Compound; Symmetry; Case; Theory; Remark; Result
the reaction AlI3* → AlI2* + I* on Al-terminated Al3Ti(110) precovered with 8.6 CH3 per nm²; -; 1.4 nm² cell; harmonic transition-state theory on rev-vdW-DF2; "this method missed its lab check on clean surfaces' barriers; the layer has a lower arrangement that the search missed; the layer is metastable; only an estimate, as no saddle converged; may be too fast, as any rise to the separated fragments isn't counted"; "log10 of the forward rate constant in s⁻¹ (200 °C) -18.1; log10 of the forward rate constant in s⁻¹ (300 °C) -12.8; log10 of the forward rate constant in s⁻¹ (400 °C) -9.0; log10 of the reaction probability per collision from the gas (300 °C, if the layer doesn't block it) -23.2"
MoSi2; I4/mmm; O trapped at a vacancy of Si, O next to 2 Si and 1 Mo, including the vacancy's formation, O taken from H2O with release of H2, removed Si referred to the pure element; RPBE on rescaled r²SCAN geometries; "not checked against measurements; vacancy energies converge slowly with the cell's size in this crystal"; "solution energy (without zero-point energy) 3.98 eV; solution energy (with zero-point energy from r2SCAN) 3.76 eV"
Mg-decorated Σ3(112)/[1-10] STGB in fcc-Ir; -; substituting for Ir, 5.52 solute atoms per nm²; r²SCAN + Landauer transport; "this method missed its lab check on pure metals' clean boundaries; may not be converged"; "specific resistance added to the clean boundary's 0.503 fΩ m²; specific resistance 1.08 fΩ m²; mean electron reflection probability 68.3 %; Landauer conductance per area 0.6339 ×10¹⁵ S/m²"
rutile TiO2; -; point defect Au_{Ti}, net spin 0 μB at charge +1 and 1 μB at charge 0; HSE06; "one charge is never the lowest (negative U); depends on the cell's size; the host also self-traps holes; a lower state was found; such barriers missed their lab check, and real ones can be far lower"; "classical capture barrier from the configuration-coordinate curves (hole capture at charge 0) 0.13 eV; Marcus capture barrier (hole capture at charge 0) 0.11 eV"
amorphous gallium zinc oxide with an atomic Ga:Zn ratio of 2:1; -; "O atom (bonded to 2 Ga and 2 Zn; 3.93 Å from the defect) at interstitial H (charge +1; as a hydroxyl; nearest metals Zn at 2.4 Å, Zn at 2.5 Å, Ga at 2.6 Å, Zn at 2.7 Å and Ga at 3.0 Å)"; r2SCAN; "such values missed their lab check; a learned potential made the glass; includes a lasting rearrangement of the glass"; "quadrupole coupling C_Q of ¹⁷O -2.69 MHz; field-gradient asymmetry η 0.27"
rutile SnO2; P42/mnm; Al_{Sn}-Zn_{Sn} associate, charge -2, spin 1/2, about Cs symmetry, nucleus: Al with 6 O at 1.88 to 2.01 Å, part of the defect, 2.01 Å from the atom with the most spin; r²SCAN on HSE06 geometries; the isotropic part lacks core polarization; "isotropic ²⁷Al hyperfine coupling a -17.5 MHz; axial ²⁷Al hyperfine coupling b (A∥ = a + 2b) 0.86 MHz"
post-reaction complex of the ligand exchange HfH3(CH3O) + SiH4 → HfH4 + SiH3OCH3 in the gas phase; -; singlet; r²SCAN-D4//ωB97X-D3(BJ); not checked against measurements; enthalpy at 298 K relative to the separated reactants 59.6 kJ/mol
a-InGaZnO4 obtained at a quenching rate of 3 K ps⁻¹; -; O atom (bonded to 3 In and 1 Ga at 1.99 to 2.23 Å), defect-free, quenched sample 6; r²SCAN with semicore states; "such values missed their lab check; a learned potential made the glass"; quadrupole coupling C_Q of ¹⁷O 2.55 MHz
α-cristobalite SiO2(101) surface with 4.9 single silanol groups/nm²; -; "reaction In-O-H* + SiCl4 → In-O-SiCl3* + HCl (next cycle's ligand exchange; following O-H* + InMe3 → O-InMe2* + CH4 and then O-InMe2* + H2O → O-InMe(OH)* + CH4 and then O-InMe(OH)* + H2O → O-In(OH)2* + CH4; the grafted In is bonded to one O and one OH of the surface), 1.63 nm² cell"; transition-state theory on r²SCAN+rVV10; "this method missed its lab check on barriers; a lower path may exist; other bonds change too; the starting surface has a lower form"; "log10 of the rate of crossing the barrier in s⁻¹ (from the gas at 1 Torr, per free site, 100 °C) 2.1; log10 of the rate of crossing the barrier in s⁻¹ (from the gas at 1 Torr, per free site, 200 °C) 1.8; log10 of the rate of crossing the barrier in s⁻¹ (from the gas at 1 Torr, per free site, 300 °C) 1.7; log10 of the rate of crossing the barrier in s⁻¹ (from the gas at 1 Torr, per free site, 400 °C) 1.6; log10 of the rate constant of crossing the barrier in s⁻¹ (from an intermediate, 100 °C) -2.0; log10 of the rate constant of crossing the barrier in s⁻¹ (from an intermediate, 200 °C) 1.0"
the gas-phase ligand exchange Ti(CH3)2Br2 + Al(CH3)3 → Ti(CH3)3Br + Al(CH3)2Br; -; -; PBE0-D3(BJ)//ωB97X-D3(BJ); not checked against measurements; reaction enthalpy at 298 K 19.5 kJ/mol
o-Hf0.5Zr0.5O2 layer with a TiN(111) electrode on each side; -; "Cl on O's site (1.6 Å into the orthorhombic Hf0.5Zr0.5O2 from the electrode's outer plane that the polarization points towards; nearest its centre are Cl at 0.0 Å, Ti at 2.5 Å and Ti at 2.5 Å) in a stack"; PBEsol on r²SCAN geometries; "atoms' shifts narrowly missed their lab check; one small model of the interface; includes a wider rearrangement of the stack; atoms move off their sites; the stack's own moments are left out"; "initial-state O 1s binding-energy shift caused by the defect (one atom 3.0 Å from the defect's centre) 0.00 eV; initial-state O 1s binding-energy shift caused by the defect (mean over 3 atoms 3.1 Å from the defect's centre) 0.02 eV; initial-state O 1s binding-energy shift caused by the defect (one atom 3.2 Å from the defect's centre) -0.09 eV; initial-state N 1s binding-energy shift caused by the defect (one atom 3.2 Å from the defect's centre) 0.01 eV; initial-state N 1s binding-energy shift caused by the defect (one atom 3.3 Å from the defect's centre) 0.06 eV; initial-state N 1s binding-energy shift caused by the defect (one atom 3.4 Å from the defect's centre) 0.09 eV"
zinc-blende InP; F-43m; point defect Mn_{In}, charge -1, spin 5/2, about Td symmetry, nucleus: P with 1 Mn at 2.48 Å and 3 In at 2.54 Å, 2.48 Å from the atom with the most spin, mean of 4 alike; HSE06; the isotropic part lacks core polarization; "isotropic ³¹P hyperfine coupling a 5.06 MHz; axial ³¹P hyperfine coupling b (A∥ = a + 2b) 0.08 MHz"